We ran r2SCAN meta-GGA on neutral antisite rhodium on the aluminum sublattice in intermetallic RhCoAl₂ [Fm3̄m] (calculated in a cell of 32 atoms) and found that its mean outward NN displacement Δr around the defect is 0.049 angstrom and its maximum change in position of a host atom is 0.067 angstrom. We ran DFT (PBEsol) on a neutral palladium-site vacancy (site 4 of 5) in intermetallic VCrPd₁₄ [P4/mmm] (calculated in a cell of 32 atoms) and found that its mean outward NN displacement Δr around the defect is -0.064 angstrom and its maximum change in position of a host atom is 0.093 angstrom. When neutral antisite strontium on the scandium sublattice in strontium scandium zirconium oxide (Sr₂ScZrO₆) [P2₁/c] (calculated in a cell of 40 atoms) is calculated with r2SCAN meta-GGA, the mean outward NN displacement Δr around the defect is 0.205 angstrom and the maximum change in position of a host atom is 0.431 angstrom. We ran r2SCAN meta-GGA on a neutral boron-site vacancy in lanthanum rhodium platinum boride (LaRh₂PtB) [P4/mmm] (calculated in a cell of 30 atoms) and found that its mean outward NN displacement Δr around the defect is -0.045 angstrom and its maximum change in position of a host atom is 0.167 angstrom. When a neutral O vacancy (2-fold site) in MgC2O4 [P21/c] (28-atom cell) is calculated with r2SCAN meta-GGA, the mean outward NN displacement Δr around the defect is -0.165 angstrom and the maximum change in position of a host atom is 0.190 angstrom. We ran r²SCAN+rVV10 on a neutral sulfur-site vacancy (next to 2 Mo and 1 V) in vanadium rhenium molybdenum sulfide (V₂ReMoS₈) [Pmm2] (calculated in a cell of 24 atoms) and found that its mean outward NN displacement Δr around the defect is 0.025 angstrom and its maximum change in position of a host atom is 0.101 angstrom. When a neutral silicon-site vacancy (site 3 of 6) in ordered Ge₀.₂₅Si₀.₇₅ [P3m1] (calculated in a cell of 32 atoms) is calculated with DFT (PBEsol), the mean outward NN displacement Δr around the defect is -0.177 angstrom and the maximum change in position of a host atom is 0.559 angstrom. We ran r2SCAN meta-GGA on neutral antisite ruthenium on the platinum sublattice in intermetallic RuCo₂PtAl₄ [R3̄m] (calculated in a cell of 32 atoms) and found that its mean outward NN displacement Δr around the defect is -0.022 angstrom and its maximum change in position of a host atom is 0.055 angstrom. We ran r2SCAN meta-GGA on a neutral indium-site vacancy (14-fold site) in intermetallic SrMg₄In₈ [C2/m] (calculated in a cell of 26 atoms) and found that its mean outward NN displacement Δr around the defect is -0.057 angstrom and its maximum change in position of a host atom is 0.233 angstrom. When neutral antisite palladium on the germanium sublattice in strontium palladium germanide (Sr₂Pd₃Ge) [R3̄m] (calculated in a cell of 24 atoms) is calculated with r2SCAN meta-GGA, the mean outward NN displacement Δr around the defect is 0.073 angstrom and the maximum change in position of a host atom is 0.105 angstrom. When a neutral potassium-site vacancy (7-fold site) in potassium copper bromide (K₂CuBr₃) [Pnma] (calculated in a cell of 48 atoms) is calculated with r2SCAN meta-GGA, the mean outward NN displacement Δr around the defect is 0.040 angstrom and the maximum change in position of a host atom is 0.074 angstrom. We ran HSE06 hybrid DFT on a neutral iodine-site vacancy (2-fold site) in Zn₃PBrI₂ [Pm] (calculated in a cell of 28 atoms) and found that its mean outward NN displacement Δr around the defect is 0.028 angstrom and its maximum change in position of a host atom is 0.553 angstrom. When a neutral phosphorus-site vacancy (site 3 of 3) in In₄NP₃ [P3m1] (calculated in a cell of 32 atoms) is calculated with r2SCAN meta-GGA, the mean outward NN displacement Δr around the defect is -0.091 angstrom and the maximum change in position of a host atom is 0.228 angstrom. When a neutral cadmium-site vacancy (site 4 of 5) in ZnCd₅S₃Se₃ [Cm] (calculated in a cell of 24 atoms) is calculated with r2SCAN meta-GGA, the mean outward NN displacement Δr around the defect is -0.094 angstrom and the maximum change in position of a host atom is 0.208 angstrom. We ran r2SCAN meta-GGA on a neutral magnesium-site vacancy in intermetallic MgGa₂ [Fd3̄m] (calculated in a cell of 48 atoms) and found that its mean outward NN displacement Δr around the defect is -0.023 angstrom and its maximum change in position of a host atom is 0.100 angstrom. We ran r²SCAN+D3(BJ) on a neutral As vacancy (next to 3 W) in WMoAs2Br2 [P3m1] (24-atom cell) and found that its mean outward NN displacement Δr around the defect is -0.054 angstrom and its maximum change in position of a host atom is 0.066 angstrom. We ran r2SCAN meta-GGA on a neutral Ba vacancy in BaZnIn6 [P4/mmm] (32-atom cell) and found that its mean outward NN displacement Δr around the defect is -0.041 angstrom and its maximum change in position of a host atom is 0.106 angstrom. We ran r2SCAN meta-GGA on a neutral Ru vacancy in RuAsO4 [I41md] (24-atom cell) and found that its mean outward NN displacement Δr around the defect is 0.061 angstrom and its maximum change in position of a host atom is 0.114 angstrom. We ran r2SCAN meta-GGA on a neutral Ga-on-In antisite (site 1 of 2) in In4GaAl3Sb8 [R3m] (32-atom cell) and found that its mean outward NN displacement Δr around the defect is -0.118 angstrom and its maximum change in position of a host atom is 0.140 angstrom. When a neutral selenium-site vacancy (next to 3 Co and 1 Cu) in copper iron cobalt selenide (CuFeCo₄Se₈) [I4̄m2] (calculated in a cell of 28 atoms) is calculated with r2SCAN meta-GGA (remark: not the ground state), the mean outward NN displacement Δr around the defect is 0.206 angstrom and the maximum change in position of a host atom is 0.463 angstrom. When a neutral zirconium-site vacancy in intermetallic Sc₂Zr₂Ag [I4/mmm] (calculated in a cell of 25 atoms) is calculated with r2SCAN meta-GGA, the mean outward NN displacement Δr around the defect is 0.038 angstrom and the maximum change in position of a host atom is 0.079 angstrom. When a neutral V-on-Mo antisite (next to 8 Mo) in VMo8 [I4/mmm] (27-atom cell) is calculated with r2SCAN meta-GGA, the mean outward NN displacement Δr around the defect is -0.009 angstrom and the maximum change in position of a host atom is 0.015 angstrom. We ran r2SCAN meta-GGA on a neutral potassium-site vacancy in rubidium potassium niobium oxide (Rb₂KNbO₄) [I4̄2m] (calculated in a cell of 40 atoms) and found that its mean outward NN displacement Δr around the defect is 0.920 angstrom and its maximum change in position of a host atom is 0.927 angstrom. When a neutral silicon-site vacancy (site 3 of 6) in Si₅C [P4̄m2] (calculated in a cell of 48 atoms) is calculated with r2SCAN meta-GGA, the mean outward NN displacement Δr around the defect is -0.330 angstrom and the maximum change in position of a host atom is 0.362 angstrom.